Crystal; Space group; System; Theory; Result; measured
PdU2S4; Fdd2; (011) surface, ending in S over Pd and, on the other side, ending in S over S and U; r²SCAN; "mean surface energy 0.56 J/m²; mean tensile surface stress averaged over directions 1.8 N/m"; -
ordered Mg0.75Zn0.25Te; P-43m, cubic; (1 0 0) slab, a half-occupied layer of Mg termination above 2 Te, from the bulk band edges; r²SCAN+rVV10; ionization potential 6.97 eV; -
CeMg2Si2-type BaPd2As2; -; (0 0 1) slab, a half-occupied layer of Ba termination above As; r²SCAN; tensile surface stress averaged over directions 0.4 N/m; -
KGdS2; R-3m, rhombohedral; (0001) slab, a half-occupied layer of K termination above S, from the bulk band edges; r²SCAN+rVV10; electron affinity -0.45 eV; -
Ag2In2Se3S; C2; (20-1) surface, ending in Se over In, Se and In, from the bulk band edges; r²SCAN+rVV10; electron affinity 5.18 eV; -
cuprite cuprous oxide; -; magnesium substitutional on copper, at the chemical potential limit most favorable to the defect; r²SCAN with HSE06 band edges; formation energy with Fermi level in mid gap 2.58 eV; -
Bi2(SeO3)3; P21/c; Bi vacancy, site 4e at 0.33 0.13 0.69, in the growth that favours it most; r²SCAN with HSE06 band edges; formation energy with Fermi level in mid gap 1.12 eV; -
K2CdCr2O8·2H2O; P-1, triclinic; (0 0 1) slab, H termination above 2 O; r²SCAN; outer atoms move out from slab middle (H) -0.26 Å; -
ordered Mg0.5Zn0.5SnAs2; I-4, tetragonal; (1 0 1) slab, a half-occupied layer of As termination above Mg, from the bulk band edges; HSE06; electron affinity 3.72 eV; -
SiS2 (silicon disulfide); P21/c, monoclinic; -; r²SCAN+rVV10; "energy above hull 0.0 meV/atom; cohesive energy 4.41 eV/atom; density 2.23 g/cm³"; "SiS2 (Ibam): cohesive energy = 4.21 eV per atom (heats of formation); SiS2 (orthorhombic, Ibam): density = 2.02 g/cm³"
Cr2.25Mo0.75Ge; Pm-3n, cubic; disordered solid solution; r²SCAN; volume 13.4 Å³ per atom; -
SrRh2F11; I4/mcm, tetragonal; (1 1 0) slab, 4 F termination above Rh2F4, from the bulk band edges; HSE06; electron affinity 9.20 eV; -